DFT results

InGeS₃ (P3̄1m) / rev-vdW-DF2 / mean electron effective mass: 0.17 m_e
Sc₃GaO₆ (R3) / AM05 (remark: doubtful: it includes the strain energy of another functional's geometry) / formation energy: -3.06 eV/atom
Nb₂S₃Te, nanosheet, uniaxial Δa/a0 = -1.6%, with a the shortest lattice vector / HSE06 (remark: doubtful) / work function: 5.95 eV
Mn₂Hf₃Si₄ (C2/m), (001) in-plane biaxial strain of +0.75% / r²SCAN / density of states within about 0.2 eV of the Fermi level: 0.485 states/eV per atom / energy relative to the unstrained cell: 1.850 meV/atom / mean in-plane stress, positive in tension: 2.635 GPa
W₂HfS₂Se₂Te₂ (P3m1) / rev-vdW-DF2 / density of states within about 0.2 eV of the Fermi level: 0.363 states/eV per atom
BaLaO₆I (P312) / WC / formation energy: -1.81 eV/atom
Mg₂Zn₂Se₃Te (C2) / PBEsol / mean distance from the Mg site to its 4 nearest neighbours: 2.622 Å
AlSCl (R3m), uniaxial [112̄0] strain of -0.8% / rev-vdW-DF2 / median energy of the optical transitions: 7.593 eV / energy relative to the unstrained cell: 0.407 meV/atom / uniaxial stress, positive in tension: -0.652 GPa